First-principles data

Within r2SCAN+U+rVV10, Ni(NO₃)₂ (space group No. 154) is found to have an elastic shear modulus of 3 GPa and a Young's modulus (Y) of 7 GPa.
Ru₂TlP₂ (space group No. 139) was studied in DFT-r2SCAN, where its magnetic moment equals 0.0 μB per atom.
BaMgH₃Cl (space group No. 62) was studied in r2SCAN0, where its magnetic moment equals 0.0 μB per atom.
Ti₇TcO₁₆ (space group No. 15) was studied in DFT-HSE06, where its calculated bandgap equals 2.5 eV.